DFT results

RPBE//rev-vdW-DF2 run on AlH2(dmap) adsorbed on Cu(111), dmap: 1-dimethylamino-2-propoxide (remark: the same calculation in rev-vdW-DF2 missed its lab check; some starts fell apart, so it may be short-lived) finished: adsorption energy (negative values indicate binding) = -0.57 eV, ΔEf (vs. Al(s), CH4(g), H2O(g), NH3(g), H2(g)) = 4.53 eV
r²SCAN+rVV10 run on wurtzite-type GaN with calcium substituted on 33.3% and niobium on 16.7% of the cation sites, stress-free, one quasi-random Ga24Ca16Nb8N48 cell (remark: not checked against measurements) finished: unit-cell edge length a = 3.466 Å, unit-cell parameter c = 5.309 Å
a mean-field microkinetic model on optB88-vdW//rev-vdW-DF2 (worse than guessing on published processes) run on Ir(111) surface under thermal ALD of Ir with Ir(CH2CHCH2)3, O3 and H2 supplied in turn, doses: 10 Pa for 2 s then 100 Pa for 10 s then 100 Pa for 10 s, with 5 s purges (remark: this model missed its lab check; the precursor already loosens a ligand as it lands; the model has no sink for the precursor's carbon, so any that stays limits growth; no growth of Ir; that may be false, as this functional puts deposition too far uphill) finished: net growth per cycle of iridium at a deposition temperature of 100 °C = 0.025 atoms/nm²
PBE0-D3(BJ) run on gas-phase reaction P(OMe)3 + H2O → P(OH)(OMe)2 + MeOH finished: magnitude of the imaginary frequency at the transition state = 246 cm-1, d(O-H) of the breaking bond in the transition state = 1.512 Å, d(P-O) of the breaking bond in the transition state = 2.075 Å, interatomic distance between oxygen and hydrogen in the transition state, for the bond that forms = 1.016 Å, interatomic distance between phosphorus and oxygen in the transition state, for the bond that forms = 1.989 Å